DFT results

Crystal & Symmetry & Case & Functional & Remark & Result \\
\hline
Ca$_{2}$GaSbO$_{6}$ & I4/m & - & r²SCAN & - & frequency of the highest optical mode at Γ in the computed cell 797.8 cm⁻¹ \\
Ca$_{2}$AlGaO$_{5}$ & Cm & - & HSE & - & frequency of the highest optical mode at Γ in the computed cell 804.6 cm⁻¹; alloy formation enthalpy from the Fmmm parent compounds Ca$_{2}$Al$_{2}$O$_{5}$ and Ca$_{2}$Ga$_{2}$O$_{5}$ 1.021 meV/atom \\
Cs$_{4}$Na$_{4}$PoTe$_{3}$ & I4mm & - & HSE & - & frequency of the highest optical mode at Γ in the computed cell 174.2 cm⁻¹; alloy formation enthalpy from the P4/nmm parent compounds CsNaPo and CsNaTe 1.101 meV/atom \\
Ca2BrF3 & Pn-3m & - & GGA-PBEsol & - & frequency of the highest optical mode at Γ in the computed cell 373.9 cm⁻¹ \\
In$_{3}$As$_{2}$N & Cmc2$_{1}$ & - & BEEF-vdW & - & frequency of the highest optical mode at Γ in the computed cell 448.9 cm⁻¹; alloy formation enthalpy from the P63mc parent compounds InN and InAs 63.63 meV/atom \\
AgHg$_{2}$InSe$_{2}$S$_{2}$ & Cm & - & GAM & - & frequency of the highest optical mode at Γ in the computed cell 253.6 cm⁻¹ \\
chalcopyrite CuAlS$_{2}$ & - & - & GGA-PBEsol & - & frequency of the highest optical mode at Γ in the computed cell 436.4 cm⁻¹ \\
CrRh$_{4}$CuGa$_{2}$ & P4/mmm & pressure: 5 GPa & PET-OMat-S (machine-learned potential) & - & frequency of the highest optical mode at Γ in the computed cell 261.9 cm⁻¹ \\
Sr$_{2}$SF$_{2}$ & I4/mmm & - & r²SCAN+D4 & - & frequency of the highest optical mode at Γ in the computed cell 338.7 cm⁻¹ \\
ZrTiS$_{4}$ & Imma & - & r²SCAN & - & frequency of the highest optical mode at Γ in the computed cell 356.7 cm⁻¹ \\
Pb2Sn2Te3Se & Cm & - & r²SCAN & - & frequency of the highest optical mode at Γ in the computed cell 123.2 cm⁻¹ \\
Li3Cr2MoO6 & C2/m & - & GGA-PBEsol & doubtful & frequency of the highest optical mode at Γ in the computed cell 599.9 cm⁻¹; largest atomic spin magnetic moment 2.101 Bohr magnetons \\
CuAgIn$_{2}$Se$_{4}$ & I$\bar{4}$ & - & LDA & - & frequency of the highest optical mode at Γ in the computed cell 218.2 cm⁻¹ \\
Mg5CdSe6 & Cm & - & PET-OMat-S (machine-learned potential) & - & frequency of the highest optical mode at Γ in the computed cell 291.5 cm⁻¹; alloy formation enthalpy from the F$\bar{4}$3m parent compounds CdSe and MgSe 0.136 meV/atom \\
LiFeF$_{4}$ & Cmmm & -0.8% [100] uniaxial strain & HSE & - & frequency of the highest optical mode at Γ in the computed cell 557.0 cm⁻¹; largest atomic spin magnetic moment 4.220 Bohr magnetons; E$_{strain}$ 0.377 meV/atom; longitudinal stress in uniaxial tension (+) or compression (−) -1.368 GPa \\
Cs$_{4}$Rb$_{2}$OTe$_{2}$ & C2/m & - & r²SCAN+D3(BJ)-ATM & - & frequency of the highest optical mode at Γ in the computed cell 241.8 cm⁻¹; alloy formation enthalpy from the P$\bar{3}$m1 parent compounds Cs$_{6}$OTe$_{2}$ and Rb$_{6}$OTe$_{2}$ 5.814 meV/atom \\
BeZnTeSe & Cc & - & HSE & - & frequency of the highest optical mode at Γ in the computed cell 495.4 cm⁻¹; alloy formation enthalpy from the I$\bar{4}$2d parent compounds BeZnTe$_{2}$ and BeZnSe$_{2}$ 19.47 meV/atom \\
ZnCdHfO4 & Amm2 & - & r²SCAN+D3(BJ)-ATM & - & frequency of the highest optical mode at Γ in the computed cell 732.7 cm⁻¹ \\
RbBiO2 & C2/c & - & r²SCAN+D3(BJ) & - & frequency of the highest optical mode at Γ in the computed cell 551.6 cm⁻¹ \\
CsCl-type RuSi & Pm-3m & - & GGA-PBEsol & - & frequency of the highest optical mode at Γ in the computed cell 326.0 cm⁻¹; polycrystalline Poisson's ratio ν (Hill average) 0.313; aggregate compressional wave velocity V$_{P}$ 7.062 km/s; transverse wave speed c$_{T}$ in a polycrystalline solid 3.686 km/s; elastic Debye temperature θ$_{D}$ 531.4 K \\
Y$_{3}$Au$_{2}$In & P4/mmm & - & SevenNet-0 (machine-learned potential) & - & frequency of the highest optical mode at Γ in the computed cell 147.4 cm⁻¹ \\
YInS3 & Cm & - & HSE06+D3(BJ) & - & frequency of the highest optical mode at Γ in the computed cell 390.3 cm⁻¹ \\
NaLaS$_{2}$ & R$\bar{3}$m & - & GGA-PBEsol & - & frequency of the highest optical mode at Γ in the computed cell 259.2 cm⁻¹ \\
K$_{3}$RbF$_{8}$ & Immm & - & PET-MAD-S 1.6 (machine-learned potential) & - & frequency of the highest optical mode at Γ in the computed cell 459.0 cm⁻¹ \\
IrGe & P63/mmc & - & SevenNet-0 (machine-learned potential) & - & frequency of the highest optical mode at Γ in the computed cell 201.2 cm⁻¹ \\
Ga$_{4}$SbAsBi$_{2}$ & I$\bar{4}$ & - & r²SCAN & - & frequency of the highest optical mode at Γ in the computed cell 235.2 cm⁻¹; alloy formation enthalpy from the I$\bar{4}$2d parent compounds Ga$_{2}$SbBi and Ga$_{2}$AsBi 5.250 meV/atom \\
CsRbCu$_{4}$V$_{2}$S$_{8}$ & Pm & - & HSE & - & frequency of the highest optical mode at Γ in the computed cell 495.7 cm⁻¹; alloy formation enthalpy from the Ama2 parent compounds RbCu$_{2}$VS$_{4}$ and CsCu$_{2}$VS$_{4}$ 0.822 meV/atom \\
GaAs & P42/mnm & - & GFN1-xTB (tight binding) & - & frequency of the highest optical mode at Γ in the computed cell 227.9 cm⁻¹ \\
lithium niobate-type ZnGeO$_{3}$ & - & - & rigid-ion Morse (force field) & - & frequency of the highest optical mode at Γ in the computed cell 891.3 cm⁻¹ \\
FrCdI3 & Pm-3m & - & optPBE-vdW & - & frequency of the highest optical mode at Γ in the computed cell 99.93 cm⁻¹; polycrystalline Poisson's ratio ν (Hill average) 0.290; aggregate compressional wave velocity V$_{P}$ 2.493 km/s; transverse wave speed c$_{T}$ in a polycrystalline solid 1.355 km/s; elastic Debye temperature θ$_{D}$ 127.2 K \\
Pd$_{2}$Co$_{3}$ & I4/mmm & - & PET-OMat-S (machine-learned potential) & - & frequency of the highest optical mode at Γ in the computed cell 238.3 cm⁻¹ \\
KF2 & I4/mmm & - & GGA-PBEsol & - & frequency of the highest optical mode at Γ in the computed cell 430.4 cm⁻¹ \\